Simulation summary

| Crystal | Space group | System | Method | Remark | Result |
|---|---|---|---|---|---|
| Heusler FeCo2Ge | Fm-3m | - | DFT-LDA | - | DOS within ~0.4 eV of EF 1.201 states/eV per atom; DOS spin polarization near EF -66.17 %; largest atomic spin magnetic moment 2.733 μB |
| Ba2PtSi | Amm2 | - | SG4 | doubtful | avg. Fermi velocity vF 3.151 10⁵ m/s |
| LaAuGa6 | P4/mmm | - | DFT-LDA | - | computed bandgap 0.00 eV |
| TaRhP | Pnma | (010) surface, 5.6 Å film | HSE06 hybrid DFT | doubtful: it includes the strain energy of another functional's geometry | specific surface energy 2.37 J m-2 |
| CaMnF6 | C2/m | (010) facet, 11.4 Å thick film | DFT-LDA | - | conduction band minimum below the vacuum level 6.44 eV |
| La2InGe | Amm2 | (010) facet, 13.9 Å thick film | HISS | doubtful: it includes the strain energy of another functional's geometry | specific surface energy 1.12 J m-2 |
| TiCuGeSi | P4/nmm | - | HSEsol | - | DOS within ~0.4 eV of EF 0.373 states/eV per atom |
| Ga4Al3N7 | Cm | - | r2SCAN+rVV10 | - | formation energy per atom -1.11 eV per atom |
| CaMgSn | Pnma | - | optB88-vdW | - | DOS within ~0.4 eV of EF 0.176 states/eV per atom |
| VPt4Pd2 | C2/m | (001) facet, 12.2 Å thick film | r2SCAN meta-GGA | - | specific surface energy 1.99 J m-2 |
| Y3AsTe2 | P-3m1 | neutral vacant Te site (VTe), supercell of 54 atoms | vdW-DF3-opt1 | - | DOS within ~0.4 eV of EF 0.505 states/eV per atom |
| Zr2AuGe2 | P4/mbm | (100) facet, 6.8 Å thick film | GGA-PBEsol | - | DOS within ~0.2 eV of EF 0.764 states/eV per atom |
| ErSeO3Cl | Pnma | (010) surface, 3.5 Å film | GGA-PBEsol | - | specific surface energy 0.43 J m-2 |
| AgCuIn2Te4 | I-42m | - | PET-OMat-S (machine-learned potential) | without LO-TO splitting | highest-frequency Γ mode without LO–TO splitting 164 cm^-1 |
| Ba2TiRuO6 | I4/mmm | neutral Ti-on-Ba antisite (TiBa), 30-atom supercell, elemental reference states | BLYP | doubtful: it includes the strain energy of another functional's geometry | energy of formation 1.35 eV |
| VPt2S3Se3 | Cm | - | rev-vdW-DF2 | - | formation energy per atom -0.51 eV per atom |
| Al7N2As5 | Cm | Si replacing As (SiAs) (site 3 of 3), 1 out of 10 | r2SCAN meta-GGA | - | substitutional energy 2.09 eV |
| α-Sn | Fd-3m | - | HSE12s | - | DOS within ~0.4 eV of EF 0.030 states/eV per atom |
| BaLaS2F | P4/nmm | - | r2SCAN meta-GGA | - | effective mass of electrons 0.51 m_0 |
| YFeGe | I4/mmm | (100) facet, 6.0 Å thick film | SevenNet-l3i5 (machine-learned potential) | - | specific surface energy 1.24 J m-2 |
| Mg2Rh2Zn | P4/mbm | neutral interstitial Mg (Mg_i), supercell of 40 atoms | r2SCAN meta-GGA | - | maximum host-atom displacement 0.670 Å |
| ordered Ga0.375Al0.625P | Amm2 | neutral H in an interstitial position (H_i), supercell of 32 atoms | DFT-LDA | - | computed largest eigenvalue gap in the neighborhood of the Fermi level 0.767 eV; computed E_gap (HOMO-LUMO) 0.000 eV |
| NiCu3Ru5 | Imm2 | - | PET-OMat-S (machine-learned potential) | - | GH 98.65 GPa; Hill-averaged Young's modulus 256.9 GPa; max. Γ phonon freq. (computed cell) 245.4 cm^-1; formation energy referenced to the I4/mmm phases of NiCu8 and NiRu8 109.5 meV per atom; ν (Hill average) 0.302; longitudinal acoustic velocity (polycrystalline average) 5.683 km/s |
| Y2Co3AlGe4 | P-4m2 | Ga replacing Al (GaAl), 1 out of 4 | GGA-PBEsol | - | substitutional energy 0.28 eV |
| ordered Sn0.25Ge0.75P | C2/m | - | r2SCAN+D3(BJ) | - | ρ 4.191 g/cm^3; average nearest-neighbor distance 2.360 Å; a 12.81 Å; lattice parameter b 7.394 Å; lattice constant c 8.823 Å; conventional-cell β 119.1 degrees |
| D019 Fe3Ge | - | (10-11) facet, 12.0 Å thick film | GGA-PBEsol | - | DOS within ~0.2 eV of EF 0.843 states/eV per atom; DOS spin polarization near EF -25.28 %; largest atomic spin magnetic moment 2.453 μB |
| CaLu2O4 | Fd-3m | neutral vacant O site (VO), 28-atom supercell, elemental reference states | r2SCAN meta-GGA | - | energy of formation 6.96 eV |
| Hf4ZrSnN8 | Amm2 | - | r2SCAN meta-GGA | - | formation energy per atom -1.55 eV per atom |
| Nb5Si3 | Fmmm | Ti substituting for Si (10-fold site), 1 in 12 | r2SCAN+SOC | doubtful: it includes the strain energy of another functional's geometry | substitutional energy 2.86 eV |
| neptunyl(VI) fluoride | R-3m | atomically thin sheet, 3-layer slab | rVV10+SOC | - | conduction band minimum below the vacuum level 7.43 eV |
| LaCoNi | P-6m2 | neutral Ni-on-Co antisite (NiCo), 24-atom supercell, elemental reference states | GGA-PBEsol | - | energy of formation -0.60 eV |
| L12-ordered Fe3Pt | - | Sb replacing Fe (SbFe), 1 out of 24 | r2SCAN meta-GGA | doubtful: the cells may differ in a second way, such as a distortion that only some of them made, so their differences needn't come from the stated change | DOS within ~0.4 eV of EF 0.710 states/eV per atom; DOS spin polarization near EF -67.92 %; total magnetic moment per cell 71 μB; largest atomic spin magnetic moment 3.250 μB |